Compound; Case; Functional; Remark; Result
clean NiO(100); "etch step *OH + *OH → *O + H2O(g) (H2O forming from OH and a neighbouring OH; once the site has reacted with 2 HBr), 1.38 nm² surface cell"; r²SCAN+rVV10; "not checked against measurements; includes a rearrangement after desorption; no Hubbard U; other bonds change too"; desorption energy of the volatile product -0.10 eV
Rh(111) with 4.0 Br/nm² on the terrace; etch step *RhBr2 + *Br → RhBr3(g) (the Rh is an adatom, and takes Br from the terrace), 0.99 nm² surface cell; r²SCAN+rVV10; "not checked against measurements; r2SCAN+rVV10's magnetism here may be an artefact; the open-shell product is less sure"; desorption energy of the volatile product 5.41 eV
H-covered Si(100)-(2×1) at 1 ML (one H per dimer atom); reaction Si-H* + NiCp2 → Si-Ni(C5H5)* + CpH (ligand exchange on a hydrogen-ended surface), 1.18 nm² surface cell; RPBE//r²SCAN+rVV10; "not checked against measurements; includes a rearrangement after desorption"; desorption energy of the gas-phase product -0.83 eV
α-cristobalite SiO2(101) with 4.9 single silanols per nm²; "reaction O-Mn(iPr-amd)* + NH3 → O-Mn(NH2)* + HiPr-amd (co-reactant's ligand exchange; following O-H* + Mn(iPr-amd)2 → O-Mn(iPr-amd)* + HiPr-amd; the grafted Mn is bonded to one O and one OH of the surface; iPr-amd = N,N'-diisopropylacetamidinato), 1.63 nm² cell"; RPBE//r²SCAN+rVV10; "not checked against measurements; includes a rearrangement after desorption; other bonds change too"; desorption energy of the gas-phase product -1.14 eV